crystal, symmetry, method, result
SrPt2Zn, R-3m, DFT (r2SCAN), total DOS at the Fermi energy calculated with SOC 0.35 per eV per atom
tetragonal Zr12CuAl3, "P4/mmm, #123", DFT (r2SCAN), electric field gradient Vzz at Cu -0.50 ×10²¹ V/m²; EFG asymmetry (Cu) 0.00; magnitude of the Cu quadrupole coupling constant 2.65 MHz; highest ν_NQR(Cu) 1.32 MHz